DD-PBE0 on HSE06 geometries gives Sn on Al's site in α-Al2O3 in R-3c (charge 0, spin 1/2, about C3 symmetry, nucleus: Al with 6 O at 1.85 to 2.01 Å, 4.94 Å from the atom with the most spin, mean of 3 alike) (remark: this charge is never the stable one) a quadrupole coupling eQVzz/h of ²⁷Al of 2.72 MHz and a net spin on the atom (in its Voronoi cell) of 0.001 electrons. a collision-limit estimate on ωB97M(2)//PBE0-D3(BJ) predicts that the gas-phase reaction IrCp(CO)(PMe3) → IrCp(CO) + PMe3 (remark: not checked against measurements; a ground state's spin is unsure) has a log10 of an upper bound on the high-pressure rate constant in s⁻¹ (200 °C) of -16.3, a log10 of an upper bound on the high-pressure rate constant in s⁻¹ (300 °C) of -10.1 and a log10 of an upper bound on the high-pressure rate constant in s⁻¹ (400 °C) of -5.7. RPBE//r2SCAN+rVV10 gives the reaction Si2Cl6 → Si2Cl5* + Cl* on bare W(110) (1.13 nm² cell) (remark: r2SCAN+rVV10 missed its lab check on barriers; a lower, reacted state exists) an activation barrier (from the adsorbed state) of 0.27 eV. r2SCAN+rVV10 predicts that one Ti atom on a substrate-free 1H-WSe2 single layer with an isolated Se vacancy in the upper atomic plane of Se (adsorption site on approach from below) (remark: this method missed its lab check) has a height above the sheet's mid-plane of -3.15 Å. DD-RSH-CAM predicts that interstitial Al in zinc monoselenide (ZnSe) (remark: this charge state isn't settled) has a distance from the Al atom to its nearest neighbour, Se (charge +3) of 2.37 Å. LDA gives vacancy-compensated La-doped Pca2₁ HfO2, La on 6.25% of cation sites and vacancies on 1.56% of O sites ((111) film, in-plane biaxial strain -3%, a single quasi-random Hf30La2O63 configuration) (remark: not checked against measurements) a lattice constant a of 5.147 Å, a lattice constant b of 4.963 Å and a lattice constant c of 5.023 Å. HSE06 on r2SCAN geometries gives an In atom (bonded to 5 O and 1 H; to 6 O without the defect; 1.84 Å from the defect) at an O vacancy holding one H (charge +1; as H on metal; the missing O was bonded to 2 In and 1 Zn; nearest metals In at 1.8 Å, Zn at 1.9 Å, In at 2.1 Å, In at 3.3 Å and Zn at 3.4 Å) in amorphous indium gallium zinc oxide with an atomic ratio of In:Ga:Zn = 3:1:1 (remark: such values missed their lab check, which had only other elements; a learned potential made the glass; includes a lasting rearrangement of the glass) a quadrupole coupling C_Q of ¹¹⁵In of 159 MHz. HSE predicts that the H_O substitutional defect in the TiN(001)/m-HfO2(010)/TiN(001) heterostructure (1.8 Å from the outermost electrode layer at interface 1, site with 3 Hf + 1 Ti nearest neighbours, areal density 9.4×10¹³ cm⁻²) (remark: one site in one model; not checked against measurements) has a formation energy at the electrode's Fermi level (against H2 molecules and O2 molecules) of 5.06 eV. ωB97M-V/C-PCM//B3LYP-D4 predicts that the aqueous cleavage of the Ge-O bond of GeCl3-OGeH3 (a cluster model of GeO2) by H2O2 (keeping its O-O bond) (3 further explicit waters, etchant at 1 mol/L, associative path) (remark: this method missed its lab check; the change with temperature is unreliable) has a log10 of the Eyring rate per bond in s⁻¹ (80 °C, 1 mol/L of etchant) of 2.2. r2SCAN+rVV10 predicts that the reaction MeSH → CH3S* + H* (by C-H scission; MeSH = methanethiol) on pristine Cu(111) (simulation cell cross-section 0.88 nm²) (remark: not checked against measurements) has a reaction energy (from the separated reactants to the adsorbed products) of -0.23 eV. detailed balance with unit sticking on r2SCAN+rVV10//rev-vdW-DF2 predicts that AlHBr2 adspecies on the Al termination of Al3Ti(110) (remark: the same calculation in rev-vdW-DF2 missed its lab check on binding energies) has a log10 of the desorption rate constant in s⁻¹ (200 °C) of -6.4, a log10 of the desorption rate constant in s⁻¹ (300 °C) of -2.3 and a log10 of the desorption rate constant in s⁻¹ (400 °C) of 0.5. r²SCAN predicts that Si3N4 in P63/m (β-Si3N4-type structure, in shear on (0001) along [-12-10], other stresses relaxed) has a strain normal to the plane (at 1.4% shear strain) of 0.0 %, a strain normal to the plane (at 3.5% shear strain) of -0.1 %, a strain normal to the plane (at 7% shear strain) of -0.2 %, a strain normal to the plane (at 10.5% shear strain) of -0.5 %, a strain normal to the plane (at 14% shear strain) of -0.9 % and a strain normal to the plane (at 17.5% shear strain) of -1.4 %. LAK + Landauer transport gives the (411) twin boundary in C11b MoSi2 (remark: the same calculation in r2SCAN missed its lab check on pure metals' clean boundaries; sensitive to the cell, as the crystal has few channels) a specific resistance of 42.5 fΩ m², a mean electron reflection probability of 81.5 % and a Landauer conductance per area of 0.01915 ×10¹⁵ S/m². RPBE at r2SCAN's lattice gives a pair made of interstitial H and interstitial O in ordered Hf0.5Zr0.5O2 in Pc (polar orthorhombic phase, Hf and Zr in alternate (001) planes, charge -3, C1 symmetry, local vibrational mode: the 3rd highest of 4) a harmonic wavenumber (96-site cell, one k-point) of 985 cm-1. PW6B95-D3(BJ)//ωB97X-D3(BJ) gives the gas-phase reaction MoF6 + cyclo[NHSiH2NHSiH2] → Mo(cyclo[NSiH2NHSiH2])F5 + HF (second reactant: a molecular model of a silazane ring of two Si; surface modeled: silicon nitride) (remark: not checked against measurements; a structure keeps a stray imaginary mode) an activation enthalpy at 298 K (from separated reactants, singlet path) of 55.6 kJ/mol. r2SCAN on HSE06 geometries gives an O vacancy in monoclinic hafnium(IV) oxide in P21/c (charge -2, spin 1, on the O site with 4 Hf at a mean 2.20 Å, about C1 symmetry, nucleus: Hf with 6 O at 2.10 to 2.26 Å, with the most spin) (remark: the ground state is unsure) a net spin on the atom (in its Voronoi cell) of 0.362 electrons. HISS predicts that a pair made of a Ga vacancy and interstitial H in gallium mononitride (GaN) (total magnetic moment 1 μB for q = +1 and 2 μB for q = 0) (remark: the spin is unsure; may be a broken-symmetry spin state; such values missed their lab check) has a relaxation energy (charge +1, from the geometry of charge 0) of 0.75 eV, a Huang Rhys factor (charge +1, from the geometry of charge 0) of 19, an effective phonon energy (charge +1, along the +1/0 configuration coordinate) of 36 meV, a relaxation energy (charge 0, from the geometry of charge +1) of 0.72 eV, a Huang Rhys factor (charge 0, from the geometry of charge +1) of 18 and an effective phonon energy (charge 0, along the +1/0 configuration coordinate) of 36 meV. r2SCAN ΔSCF on r2SCAN+rVV10 geometries predicts that a surface Si atom (bonded to O and 2 Si, and to F of the adsorbate; 1.5 Å below the adsorbate-free surface's top heavy atom) beside reacted XeF2 (split into Xe (with no bond to the surface) and 2 × F (on Si)) on Si(100)-(2×1), with one OH and one H on each dimer, and every OH on the same side of the row (coverage 0.85 per nm²) (remark: its lab check passed, but had no case like this; other products may be lower) has a core-level Si 2p3/2 binding energy (from the vacuum level of the adsorbate-free surface, calibrated to one measured line) of 105.65 eV, a core-level Si 2p3/2 binding-energy shift (relative to the substrate's own line) of 2.08 eV, an initial-state part of the Si 2p3/2 shift (relative to the substrate's own line) of 1.26 eV and a final-state (screening) part of the Si 2p3/2 shift (relative to the substrate's own line) of 0.82 eV. ωB97M-V without VV10//ωB97X-D3(BJ) predicts that gaseous MoCp(CO)2(NO) (name: dicarbonyl(cyclopentadienyl)(nitrosyl)molybdenum) has a dipole moment of 3.66 D. ωB97M-V//PBE0-D3(BJ) gives the gas-phase reaction Zr(OEt)4 → Zr(OH)(OEt)3 + C2H4 (remark: not checked against measurements) a reaction enthalpy at 298 K of 61.7 kJ/mol, a Gibbs energy of reaction at 298 K and 1 bar of 6 kJ/mol, a Gibbs energy of reaction at 500 K and 1 bar of -34 kJ/mol and a Gibbs energy of reaction at 700 K and 1 bar of -75 kJ/mol. B3LYP-D4/C-PCM with no outer waters predicts that aqueous [Sb(NH2OH)(OH)3] (seesaw, singlet, ligand bound by 1 amine N, protonated at O on N; ligand, in any protonation state: hydroxylamine) has a highest harmonic wavenumber of 3777 cm-1. optB88-vdW//rev-vdW-DF2 predicts that N(CH3)2 ligand loss, Al(N(CH3)2)F2* → AlF2* + N(CH3)2*, on the Al/Rh-terminated (110) face of RhAl (remark: this method puts whole depositions too far uphill) has a reaction energy (each species adsorbed separately) of 0.52 eV. r2SCAN+rVV10 gives Ce-substituted HfO2 with the tetragonal P42/nmc structure and an Ce cation fraction of 6.25% (fully relaxed, single Hf30Ce2O64 SQS) a mean Bader charge of Ce of 2.42 e, a mean Bader charge of Hf of 2.74 e and a mean Bader charge of O of -1.36 e. DD-PBE0 on HSE06 geometries predicts that a vacancy of P in zinc-blende GaP in F-43m (charge +2, spin 1/2, about C3v symmetry, nucleus: P with 4 Ga at 2.35 to 2.36 Å, 5.77 Å from the atom with the most spin, mean of 3 alike) (remark: this charge is never the stable one) has a net spin on the atom (in its Voronoi cell) of 0.007 electrons. transition-state theory on RPBE with r2SCAN+rVV10's prefactor predicts that a single W adatom on one layer of pseudomorphic Pd on Ru(0001) (remark: not checked against measurements; functionals disagree on its spin; the added element's arrangement is assumed) has a rate per path of hopping in the easiest direction (25 °C) of 3.9e+09 s⁻¹, a rate per path of hopping in the easiest direction (100 °C) of 1.4e+10 s⁻¹ and a rate per path of hopping in the easiest direction (250 °C) of 5.6e+10 s⁻¹. RPBE//rev-vdW-DF2 predicts that Ta(cyclo[CCHCHCHCH]) adsorbed on Al-terminated Al3Ta(110) (remark: the same calculation in rev-vdW-DF2 missed its lab check) has a formation energy (against Ta(s), CH4(g) and H2(g)) of 6.87 eV. r2SCAN-D4/SMD//B3LYP-D4 with 12 explicit outer waters gives the protolytic equilibrium [MoO2F2(H2O)2] ⇌ [MoO2F2(OH)(H2O)]⁻ + H⁺ in aqueous medium (remark: the same calculation in ωB97M-V/SMD missed its lab check; the method's mean absolute error on like measurements is 2.6 log units) a pKa at 25 °C of 4.0. r²SCAN gives an H atom (of a hydroxyl; nearest O at 0.989 and 1.73 Å; its O has Ga at 1.87 Å (which has 4 O), Zn at 2.00 Å (4 O)) at interstitial H (charge +1; as a hydroxyl; nearest metals Ga at 2.3 Å, Zn at 2.4 Å, Zn at 2.5 Å, Ga at 2.6 Å and Zn at 3.2 Å) in amorphous InGaZnO4 (cooled at 3 K/ps) (remark: such values missed their lab check, which had only other elements; a learned potential made the glass) a quadrupole coupling C_Q of ²H of 0.219 MHz and a field-gradient asymmetry η of 0.09. transition-state theory on ωB97M-V//r2SCAN+rVV10 gives the etch step (*O)Si(CH3)3 + HF(g) + HF(g) → *OH + HF(g) + SiF(CH3)3(g) (HF breaking the last Si-O back bond, with a second HF as the proton's relay) on α-cristobalite SiO2(101) with 2.4 OSiMe3 and 2.4 OH per nm² (1.63 nm² cell) (remark: r2SCAN+rVV10 missed its lab check on barriers; a higher saddle may lie on the way) a log10 of the rate constant of crossing the barrier in s⁻¹ (from the adsorbed state, 25 °C) of -12.8, a log10 of the rate constant of crossing the barrier in s⁻¹ (from the adsorbed state, 250 °C) of -2.1 and a log10 of the rate constant of crossing the barrier in s⁻¹ (from the adsorbed state, 600 °C) of 3.6. TASK on r2SCAN geometries gives Al-doped 4H-SiC (P6₃mc, 1.0×10²¹ cm⁻³, 2.08% of Si sites substituted) (periodically repeated neutral dopants, h site coordinated by 4 C, r2SCAN lattice constants of the pristine host, site symmetry 3m, no SOC) (remark: not checked against measurements; another form is close in energy, and other methods may prefer it) a band velocity relative to the undoped band's (corrected for the array's band folding, at the Fermi surface) of 0.92, a spectral weight kept by the unfolded band (at the Fermi surface) of 91 %, a share of the band on Al (at the Fermi surface) of 1.6 % and a share of the band on the replaced atom before doping (at the Fermi surface) of 0.5 %. PBEsol ΔSCF on r2SCAN+rVV10 geometries predicts that an F atom (bonded to Ti of the surface) of adsorbed atomic F on bare C54-TiSi2(001) (coverage 0.64 per nm²) (remark: not checked against measurements; the thin slab distorts; the surface is metastable, as it has a lower form) has a core-level F 1s binding-energy shift (relative to F bonded to H in gaseous HF, after adding the adsorbate-free surface's work function) of -6.62 eV. r2SCAN+rVV10 gives H2O adsorption on TiN(111) carrying a complete O overlayer in the positions of the next N plane (molecular adsorbate, areal density 1.08 nm⁻²) (remark: not checked against measurements; an idealized termination) an adsorption energy (negative if bound) of -0.28 eV.